formula & symmetry & theory & remark & mean distance from the Sn site to its first shell of neighbours [Å] \\
\hline
Sn$_{4}$F$_{4}$I$_{3}$Br & Cm & r2SCAN+rVV10 & - & 2.144 \\
H$_{2}$Sn$_{2}$SOI$_{2}$ & Cm & r2SCAN+rVV10 & - & 2.569 \\
Sn3Zn2SeSTe3 & Cm & hybrid DFT (HSE06) & - & 3.062 \\
Sn$_{3}$HgS$_{2}$Te$_{2}$ & Cm & DFT-PBEsol & - & 2.779 \\
Sn$_{4}$S$_{7}$O & P1 & DFT-PBEsol & doubtful: the result may have an error that comes from the set-up or the analysis & 2.327 \\